First-principles data

crystal  theory  surface energy σ [J m⁻²]
(310)-oriented L12 NbZn3 surface  r2SCAN+rVV10  2.47